Calculated properties

At the r2SCAN level, Zr₄CBi₂N (space group P-3m1, #164) shows a C_abs/V of a small sphere in water (400–700 nm) of 16 μm²/μm³ and a C_abs/V of a small sphere in water (700–1350 nm) of 5.3 μm²/μm³. At the r2SCAN level, Ag3Au4Ge (space group I4/mmm) shows a C_abs/V of a small sphere in water (400–700 nm) of 21 μm²/μm³ and a C_abs/V of a small sphere in water (700–1350 nm) of 3.3 μm²/μm³. At the r2SCAN level, YCoP (space group P6₃/mmc, #194) shows a C_abs/V of a small sphere in water (400–700 nm) of 31 μm²/μm³ and a C_abs/V of a small sphere in water (700–1350 nm) of 5.2 μm²/μm³. At the r2SCAN level, Sc₃CoAl₃Si₂ (space group P-62m, #189) shows a C_abs/V of a small sphere in water (400–700 nm) of 11 μm²/μm³ and a C_abs/V of a small sphere in water (700–1350 nm) of 3.7 μm²/μm³. According to r2SCAN, HfCrAl₅ (space group P4/mmm, #123) has a C_abs/V of a small sphere in water (400–700 nm) of 13 μm²/μm³ and a C_abs/V of a small sphere in water (700–1350 nm) of 7.1 μm²/μm³. At the r2SCAN level, BaAu₆Al (space group R-3m, #166) shows a C_abs/V of a small sphere in water (400–700 nm) of 21 μm²/μm³ and a C_abs/V of a small sphere in water (700–1350 nm) of 5.7 μm²/μm³. According to r2SCAN, Y₃Pd₁₂Sn (space group P4/mmm, #123) has a C_abs/V of a small sphere in water (400–700 nm) of 11 μm²/μm³ and a C_abs/V of a small sphere in water (700–1350 nm) of 5.3 μm²/μm³. At the r2SCAN level, WBe12 (space group I4/mmm) shows a C_abs/V of a small sphere in water (400–700 nm) of 16 μm²/μm³ and a C_abs/V of a small sphere in water (700–1350 nm) of 4.7 μm²/μm³. According to r2SCAN+rVV10, Ba₃Au₄Bi₂ (space group C2/m, #12) has a C_abs/V of a small sphere in water (400–700 nm) of 20 μm²/μm³ and a C_abs/V of a small sphere in water (700–1350 nm) of 5.6 μm²/μm³. At the r2SCAN level, Pt₅GeSi (space group P4/mmm, #123) shows a C_abs/V of a small sphere in water (400–700 nm) of 9.3 μm²/μm³ and a C_abs/V of a small sphere in water (700–1350 nm) of 1.8 μm²/μm³. According to r2SCAN, Pt₄AgBi (space group F-43m, #216) has a C_abs/V of a small sphere in water (400–700 nm) of 13 μm²/μm³ and a C_abs/V of a small sphere in water (700–1350 nm) of 3.8 μm²/μm³. At the r2SCAN level, La₃Zn (space group Immm, #71) shows a C_abs/V of a small sphere in water (400–700 nm) of 16 μm²/μm³ and a C_abs/V of a small sphere in water (700–1350 nm) of 4.0 μm²/μm³. At the r2SCAN level, Ca₂IrAuC (space group P4/mmm, #123) shows a C_abs/V of a small sphere in water (400–700 nm) of 26 μm²/μm³ and a C_abs/V of a small sphere in water (700–1350 nm) of 5.4 μm²/μm³. According to r2SCAN, PdAu₈Al₆ (space group R-3, #148) has a C_abs/V of a small sphere in water (400–700 nm) of 13 μm²/μm³ and a C_abs/V of a small sphere in water (700–1350 nm) of 3.5 μm²/μm³. At the r2SCAN level, Sc₂PtSi (space group P2₁/m, #11) shows a C_abs/V of a small sphere in water (400–700 nm) of 19 μm²/μm³ and a C_abs/V of a small sphere in water (700–1350 nm) of 4.5 μm²/μm³. At the r2SCAN level, Pd₂InO₄ (space group I4₁/a, #88) shows a C_abs/V of a small sphere in water (400–700 nm) of 7.5 μm²/μm³ and a C_abs/V of a small sphere in water (700–1350 nm) of 13 μm²/μm³. At the r2SCAN level, Sc₂Mg₂Ni (space group I4/mmm, #139) shows a C_abs/V of a small sphere in water (400–700 nm) of 19 μm²/μm³ and a C_abs/V of a small sphere in water (700–1350 nm) of 5.4 μm²/μm³. According to r2SCAN, SrAuInGa2 (space group Imm2) has a C_abs/V of a small sphere in water (400–700 nm) of 15 μm²/μm³ and a C_abs/V of a small sphere in water (700–1350 nm) of 5.8 μm²/μm³. At the r2SCAN level, Ca₂IrCdN (space group P4/mmm, #123) shows a C_abs/V of a small sphere in water (400–700 nm) of 20 μm²/μm³ and a C_abs/V of a small sphere in water (700–1350 nm) of 8.0 μm²/μm³. At the r2SCAN level, Y2MnIr3 (space group R-3m) shows a C_abs/V of a small sphere in water (400–700 nm) of 14 μm²/μm³ and a C_abs/V of a small sphere in water (700–1350 nm) of 4.3 μm²/μm³. According to r2SCAN, LaPd4Sb2 (space group P42/mnm) has a C_abs/V of a small sphere in water (400–700 nm) of 20 μm²/μm³ and a C_abs/V of a small sphere in water (700–1350 nm) of 5.8 μm²/μm³. According to r2SCAN, CaZn₂Ge₂ (space group P4/nmm, #129) has a C_abs/V of a small sphere in water (400–700 nm) of 10 μm²/μm³ and a C_abs/V of a small sphere in water (700–1350 nm) of 6.7 μm²/μm³. At the r2SCAN level, Zr2TiAg2 (space group Cmmm) shows a C_abs/V of a small sphere in water (400–700 nm) of 13 μm²/μm³ and a C_abs/V of a small sphere in water (700–1350 nm) of 3.7 μm²/μm³. According to r2SCAN, beta-tungsten diphosphide has a C_abs/V of a small sphere in water (400–700 nm) of 7.4 μm²/μm³ and a C_abs/V of a small sphere in water (700–1350 nm) of 2.5 μm²/μm³.